[DFT (LDA)] HfSn2SiO8 [Cmm2, No. 35]: calculated energy band gap = 1.97 eV